DFT results

Q: What does RPBE on r²SCAN+rVV10 geometries give for one In atom on free-standing monolayer graphene with a single C vacancy at 4% biaxial stretching (remark: not checked against measurements; assumes that the spin changes freely; leaving the opening costs more)?
A: The activation energy for penetration of the sheet from the site where it lands is 1.98 eV.

Task: estimate the RPBE-D3(0) on r²SCAN+rVV10 geometries result for one Cl atom on free-standing 1H-MoS$_2$ monolayer containing one O_S substitution in the upper S sublayer (remark: r2SCAN+rVV10 missed the one such barrier measured; bonds of the sheet break open; new bonds form within the sheet; the atom probably desorbs more easily than it passes; partly strain, at r2SCAN+rVV10's lattice constant).
Answer: translocation barrier from the upper-side landing site 7.46 eV and below-to-above crossing barrier from the landing site 7.46 eV

Task: estimate the RPBE-D3(0) on r²SCAN+rVV10 geometries result for one Se atom on free-standing graphene with a divacancy whose 4 rim atoms each carry one H (remark: r2SCAN+rVV10 missed the one such barrier measured; the atom probably desorbs more easily than it passes; partly strain, at r2SCAN+rVV10's lattice constant).
Answer: barrier to cross the sheet from the site where it first adsorbs 2.16 eV

Task: estimate the r²SCAN+rVV10 result for a single In atom on unsupported pristine trigonal-prismatic (1H) monolayer WSe$_2$ at 2% equibiaxial tensile strain (remark: not checked against measurements).
Answer: activation energy for penetration of the sheet from the site where it lands 4.45 eV